Computed values

HSE06 on r2SCAN geometries predicts that an O atom (bonded to 3 Ga; 3.42 Å from the defect) at an O vacancy (charge +2; the missing O was bonded to 3 Ga; nearest metals Ga at 2.1 Å, Ga at 2.6 Å, Ga at 2.7 Å, Ga at 2.9 Å and Ga at 3.8 Å) in amorphous Ga-Zn oxide (Ga:Zn = 5:1) (remark: such values missed their lab check; a learned potential made the glass; includes a lasting rearrangement of the glass) has a C_Q (e²qQ/h) of ¹⁷O of 7.01 MHz.
LAK on r2SCAN geometries gives an O atom (bonded to 1 Ga and 2 Zn; 2.77 Å from the defect) at an O vacancy (charge +2; the missing O was bonded to 3 Ga; nearest metals Ga at 2.3 Å, Ga at 2.4 Å, Ga at 2.7 Å, Zn at 2.9 Å and Ga at 3.1 Å) in amorphous Ga-Zn-O with Ga:Zn = 2:1 (remark: such values missed their lab check; a learned potential made the glass; includes a lasting rearrangement of the glass) a C_Q (e²qQ/h) of ¹⁷O of 4.22 MHz.
r2SCAN predicts that an O atom (bonded to 2 In and 2 Ga; 3.67 Å from the defect) at an O vacancy (charge 0; the missing O was bonded to 2 In and 2 Ga; nearest metals Ga at 1.3 Å, In at 1.9 Å, In at 2.2 Å, Ga at 2.6 Å and Ga at 3.6 Å) in amorphous In-Ga-O with In:Ga = 1:1 (remark: such values missed their lab check; a learned potential made the glass) has a C_Q (e²qQ/h) of ¹⁷O of -2.38 MHz and an EFG tensor asymmetry of 0.65.
r2SCAN predicts that an O atom (bonded to 3 In and 1 Zn at 2.02 to 2.41 Å) in amorphous multicomponent oxide with In, Ga and Zn cations in a mole ratio of 3:1:1 (melt-quench model no. 7, without defects) (remark: such values missed their lab check; a learned potential made the glass) has a C_Q (e²qQ/h) of ¹⁷O of 2.15 MHz and an EFG tensor asymmetry of 0.74.
HSE06 on r2SCAN geometries gives an O atom (bonded to 4 In at 2.18 to 2.45 Å) in amorphous In-Zn-O with In:Zn = 5:1 (melt-quench model no. 5, without defects) (remark: such values missed their lab check; a learned potential made the glass; the sign means little, as η is near 1) a C_Q (e²qQ/h) of ¹⁷O of -2.87 MHz.
r2SCAN gives an O atom (bonded to 1 In and 2 Ga; 3.61 Å from the defect) at interstitial H (charge +1; as a hydroxyl; nearest metals Ga at 2.3 Å, Ga at 2.4 Å, In at 2.8 Å, Ga at 3.0 Å and Ga at 3.0 Å) in amorphous In-Ga-O with In:Ga = 1:2 (remark: such values missed their lab check; a learned potential made the glass) a C_Q (e²qQ/h) of ¹⁷O of 5.75 MHz and an EFG tensor asymmetry of 0.28.
r2SCAN gives an O atom (bonded to 3 In and 1 Zn; 2.37 Å from the defect) at an O vacancy holding two H (charge 0; as two H on metals; the missing O was bonded to 3 In; nearest metals In at 2.1 Å, In at 2.2 Å, In at 2.2 Å, In at 3.0 Å and In at 3.4 Å) in amorphous multicomponent oxide with In, Ga and Zn cations in a mole ratio of 4:1:1 (remark: such values missed their lab check; a learned potential made the glass; the sign means little, as η is near 1) a C_Q (e²qQ/h) of ¹⁷O of 2.45 MHz and an EFG tensor asymmetry of 0.93.
HSE06 on r2SCAN geometries gives an O atom (bonded to 2 Ga and 1 Zn at 1.88 to 1.90 Å) in amorphous multicomponent oxide with In, Ga and Zn cations in a mole ratio of 1:4:1 (melt-quench model no. 5, without defects) (remark: such values missed their lab check; a learned potential made the glass) a C_Q (e²qQ/h) of ¹⁷O of 3.89 MHz.
r2SCAN predicts that an O atom (bonded to 4 In; 3.65 Å from the defect) at an O vacancy holding one H (charge -1; as H on metal; the missing O was bonded to 3 In and 1 Zn; nearest metals In at 1.9 Å, In at 2.1 Å, In at 2.6 Å, Zn at 2.7 Å and In at 2.9 Å) in amorphous In-Zn-O with In:Zn = 2:1 (remark: such values missed their lab check; a learned potential made the glass; it may ionize in a larger cell; metals trap two of the electrons, and in HSE06 such forms are almost never as stable as charge +1) has a C_Q (e²qQ/h) of ¹⁷O of 1.73 MHz and an EFG tensor asymmetry of 0.37.
HSE06 on r2SCAN geometries gives an O atom (bonded to 1 In and 3 Zn at 2.00 to 2.20 Å) in amorphous In-Zn-O with In:Zn = 1:2 (melt-quench model no. 3, without defects) (remark: such values missed their lab check; a learned potential made the glass) a C_Q (e²qQ/h) of ¹⁷O of -2.99 MHz.
HSE06 on r2SCAN geometries gives an O atom (bonded to 3 Ga; 3.46 Å from the defect) at an O vacancy (charge +2; the missing O was bonded to 3 Ga; nearest metals Ga at 2.3 Å, Ga at 2.3 Å, Ga at 2.5 Å, Ga at 3.1 Å and Ga at 3.1 Å) in amorphous Ga2O3 (remark: such values missed their lab check; a learned potential made the glass) a C_Q (e²qQ/h) of ¹⁷O of 6.48 MHz.
HSE06 on r2SCAN geometries predicts that an O atom (bonded to 1 In and 2 Ga; 2.68 Å from the defect) at an O vacancy holding two H (charge 0; as two H on metals; the missing O was bonded to 2 In and 2 Ga; nearest metals Ga at 1.6 Å, Ga at 1.9 Å, In at 2.9 Å, In at 3.4 Å and In at 3.5 Å) in amorphous multicomponent oxide with In, Ga and Zn cations in a mole ratio of 3:2:1 (remark: such values missed their lab check; a learned potential made the glass; includes a lasting rearrangement of the glass) has a C_Q (e²qQ/h) of ¹⁷O of 4.69 MHz.
HSE06 on r2SCAN geometries gives an O atom (bonded to 2 In and 2 Zn; 3.91 Å from the defect) at interstitial H (charge +1; as a hydroxyl; nearest metals Ga at 2.5 Å, In at 2.5 Å, Ga at 2.8 Å, Zn at 2.9 Å and In at 2.9 Å) in amorphous In-Ga-Zn oxide (In:Ga:Zn = 2:1:3) (remark: such values missed their lab check; a learned potential made the glass) a C_Q (e²qQ/h) of ¹⁷O of 2.49 MHz.
LAK on r2SCAN geometries predicts that an O atom (bonded to 3 In and 1 Zn; 3.12 Å from the defect) at two interstitial H from a split H2 (charge 0; as one H on metal and a hydroxyl; the metals nearest to either H are In at 1.9 Å, Zn at 2.4 Å, Zn at 2.4 Å, Zn at 2.5 Å and Zn at 2.5 Å) in amorphous In-Ga-Zn oxide (In:Ga:Zn = 2:1:2) (remark: such values missed their lab check; a learned potential made the glass) has a C_Q (e²qQ/h) of ¹⁷O of 2.42 MHz.
HSE06 on r2SCAN geometries gives an O atom (bonded to 1 In and 2 Ga; 3.42 Å from the defect) at an O vacancy (charge +2; the missing O was bonded to 1 In, 1 Ga and 2 Zn; nearest metals Zn at 1.9 Å, Ga at 2.2 Å, In at 2.6 Å, Zn at 2.7 Å and Zn at 3.0 Å) in amorphous InGaZnO4 of low density (4.75 g/cm³) (remark: such values missed their lab check; a learned potential made the glass; includes a lasting rearrangement of the glass) a C_Q (e²qQ/h) of ¹⁷O of 6.12 MHz.
HSE06 on r2SCAN geometries predicts that an O atom (bonded to 1 In and 2 Ga; 2.96 Å from the defect) at interstitial H (charge -1; as a hydroxyl; nearest metals Ga at 2.4 Å, Ga at 2.8 Å, Zn at 2.8 Å, In at 2.9 Å and In at 3.1 Å) in amorphous In-Ga-Zn oxide (In:Ga:Zn = 2:3:1) (remark: such values missed their lab check; a learned potential made the glass; it may ionize in a larger cell; metals trap two of the electrons, and in HSE06 such forms are almost never as stable as charge +1; includes a lasting rearrangement of the glass) has a C_Q (e²qQ/h) of ¹⁷O of 6.16 MHz.
r2SCAN gives an O atom (bonded to 1 Ga and 2 Zn; 3.36 Å from the defect) at an O vacancy holding two H (charge 0; as two H on metals; the missing O was bonded to 2 Ga and 1 Zn; nearest metals Ga at 1.7 Å, Ga at 2.9 Å, Ga at 3.1 Å, Zn at 3.6 Å and Ga at 3.7 Å) in amorphous Ga-Zn-O with Ga:Zn = 1:1 (remark: such values missed their lab check; a learned potential made the glass; includes a lasting rearrangement of the glass) a C_Q (e²qQ/h) of ¹⁷O of 5.15 MHz and an EFG tensor asymmetry of 0.45.
HSE06 on r2SCAN geometries predicts that an O atom (bonded to 1 In and 3 Zn; 2.85 Å from the defect) at interstitial H (charge -1; as H on metal; nearest metals Zn at 1.7 Å, Zn at 1.7 Å, Zn at 1.7 Å, Zn at 3.3 Å and Zn at 3.4 Å) in amorphous In-Zn-O with In:Zn = 1:5 (remark: such values missed their lab check; a learned potential made the glass; usually not the lowest form at this charge) has a C_Q (e²qQ/h) of ¹⁷O of -1.26 MHz.
r2SCAN gives an O atom (bonded to 1 Ga and 3 Zn at 1.87 to 2.05 Å) in amorphous Ga-Zn-O with Ga:Zn = 1:2 (melt-quench model no. 5, without defects) (remark: such values missed their lab check; a learned potential made the glass) a C_Q (e²qQ/h) of ¹⁷O of -3.12 MHz and an EFG tensor asymmetry of 0.48.
r2SCAN predicts that an O atom (bonded to 1 In, 2 Ga and 1 Zn at 1.92 to 2.15 Å) in amorphous In-Ga-Zn oxide (In:Ga:Zn = 1:2:1) (defect-free, quenched sample 8) (remark: such values missed their lab check; a learned potential made the glass; the sign means little, as η is near 1) has a C_Q (e²qQ/h) of ¹⁷O of -1.52 MHz and an EFG tensor asymmetry of 1.
HSE06 on r2SCAN geometries gives an O atom (bonded to 1 In and 2 Ga at 1.84 to 2.15 Å) in amorphous In-Ga-O with In:Ga = 3:1 (melt-quench model no. 5, without defects) (remark: such values missed their lab check; a learned potential made the glass) a C_Q (e²qQ/h) of ¹⁷O of 5.05 MHz.
HSE06 on r2SCAN geometries gives an O atom (bonded to 3 In at 2.08 to 2.15 Å) in amorphous In-Zn oxide (In:Zn = 1:1) (defect-free, quenched sample 6) (remark: such values missed their lab check; a learned potential made the glass) a C_Q (e²qQ/h) of ¹⁷O of 5.76 MHz.
LAK on r2SCAN geometries gives an O atom (bonded to 1 Ga and 2 Zn; 2.80 Å from the defect) at an O vacancy with one H 2.2 Å away (charge -1; as H on metal; the missing O was bonded to 2 Ga and 1 Zn; the metals nearest to the vacant site are Ga at 1.6 Å, Zn at 1.7 Å, Ga at 2.7 Å, Zn at 3.1 Å and Zn at 3.2 Å) in amorphous multicomponent oxide with In, Ga and Zn cations in a mole ratio of 1:1:2 (remark: such values missed their lab check; a learned potential made the glass; metals trap two of the electrons, and in HSE06 such forms are almost never as stable as charge +1; includes a lasting rearrangement of the glass) a C_Q (e²qQ/h) of ¹⁷O of 4.75 MHz.
HSE06 on r2SCAN geometries gives an O atom (bonded to 4 Zn; 3.02 Å from the defect) at an O vacancy with one H 3.7 Å away (charge -1; as H on metal; the missing O was bonded to 4 Zn; the metals nearest to the vacant site are Zn at 1.3 Å, Zn at 1.7 Å, Zn at 1.7 Å, Zn at 2.8 Å and In at 3.3 Å) in amorphous In-Zn-O with In:Zn = 1:3 (remark: such values missed their lab check; a learned potential made the glass; it may ionize in a larger cell; metals trap two of the electrons, and in HSE06 such forms are almost never as stable as charge +1; includes a lasting rearrangement of the glass) a C_Q (e²qQ/h) of ¹⁷O of 2.83 MHz.
r2SCAN gives an O atom (of a hydroxyl; neighbours Ga at 1.84 Å (which has 4 O), In at 2.10 Å (6 O); H at 0.987 Å; 0.99 Å from the defect) at interstitial H (charge -1; as a hydroxyl; nearest metals Ga at 2.2 Å, In at 2.6 Å, Ga at 2.8 Å, Ga at 2.8 Å and Ga at 3.1 Å) in amorphous In-Ga-O with In:Ga = 1:5 (remark: such values missed their lab check; a learned potential made the glass; metals trap two of the electrons, and in HSE06 such forms are almost never as stable as charge +1; includes a lasting rearrangement of the glass) a C_Q (e²qQ/h) of ¹⁷O of 5.68 MHz and an EFG tensor asymmetry of 0.71.
LAK on r2SCAN geometries predicts that an O atom (bonded to 2 In and 2 Zn; 3.01 Å from the defect) at an O vacancy (charge +2; the missing O was bonded to 1 In and 3 Zn; nearest metals Zn at 2.2 Å, In at 2.2 Å, Zn at 2.3 Å, Zn at 2.3 Å and In at 2.8 Å) in amorphous multicomponent oxide with In, Ga and Zn cations in a mole ratio of 5:1:3 (remark: such values missed their lab check; a learned potential made the glass) has a C_Q (e²qQ/h) of ¹⁷O of -1.91 MHz.
LAK on r2SCAN geometries gives an O atom (bonded to 4 In; 2.99 Å from the defect) at an O vacancy holding one H (charge -1; as H on metal; the missing O was bonded to 2 In and 1 Ga; nearest metals In at 1.6 Å, In at 2.1 Å, Ga at 2.4 Å, Zn at 3.6 Å and In at 3.9 Å) in amorphous multicomponent oxide with In, Ga and Zn cations in a mole ratio of 10:1:1 (remark: such values missed their lab check; a learned potential made the glass; it may ionize in a larger cell; metals trap two of the electrons, and in HSE06 such forms are almost never as stable as charge +1) a C_Q (e²qQ/h) of ¹⁷O of -3.04 MHz.
HSE06 on r2SCAN geometries predicts that an O atom (bonded to 1 In and 3 Zn; 3.35 Å from the defect) at an O vacancy holding two H (charge 0; as two H on metals; the missing O was bonded to 1 Ga and 3 Zn; nearest metals Ga at 1.6 Å, Zn at 2.1 Å, Zn at 2.2 Å, Zn at 2.7 Å and Zn at 3.4 Å) in amorphous multicomponent oxide with In, Ga and Zn cations in a mole ratio of 1:3:6 (remark: such values missed their lab check; a learned potential made the glass) has a C_Q (e²qQ/h) of ¹⁷O of -1.18 MHz.
LAK on r2SCAN geometries predicts that an O atom (bonded to 4 In; 2.92 Å from the defect) at an O vacancy (charge +2; the missing O was bonded to 4 In; nearest metals In at 2.5 Å, In at 2.5 Å, In at 2.5 Å, In at 2.7 Å and In at 3.5 Å) in am-In<sub>2</sub>O<sub>3</sub> (remark: such values missed their lab check; a learned potential made the glass) has a C_Q (e²qQ/h) of ¹⁷O of 1.99 MHz.
LAK on r2SCAN geometries gives an O atom (bonded to 2 Ga and 1 Zn; 3.83 Å from the defect) at an O vacancy (charge 0; the missing O was bonded to 2 Ga and 1 Zn; nearest metals Ga at 1.5 Å, Ga at 1.6 Å, Zn at 1.9 Å, Ga at 3.5 Å and Zn at 3.5 Å) in amorphous In-Ga-Zn oxide (In:Ga:Zn = 1:3:2) (remark: such values missed their lab check; a learned potential made the glass) a C_Q (e²qQ/h) of ¹⁷O of -3.33 MHz.
r2SCAN gives an O atom (bonded to 1 In, 1 Ga and 2 Zn; 3.97 Å from the defect) at interstitial H (charge +1; as a hydroxyl; nearest metals In at 2.6 Å, In at 2.7 Å, In at 2.8 Å, In at 2.9 Å and Ga at 3.1 Å) in amorphous In-Ga-Zn oxide (In:Ga:Zn = 4:2:3) (remark: such values missed their lab check; a learned potential made the glass) a C_Q (e²qQ/h) of ¹⁷O of -2.43 MHz and an EFG tensor asymmetry of 0.84.
HSE06 on r2SCAN geometries predicts that an O atom (bonded to 2 In and 2 Ga; 2.40 Å from the defect) at an O vacancy holding one H (charge -1; as H on metal; the missing O was bonded to 1 In and 2 Ga; nearest metals Ga at 1.8 Å, Ga at 2.0 Å, In at 2.4 Å, Ga at 2.8 Å and In at 3.1 Å) in amorphous In-Ga-O with In:Ga = 2:1 (remark: such values missed their lab check; a learned potential made the glass; it may ionize in a larger cell; metals trap two of the electrons, and in HSE06 such forms are almost never as stable as charge +1) has a C_Q (e²qQ/h) of ¹⁷O of 1.62 MHz.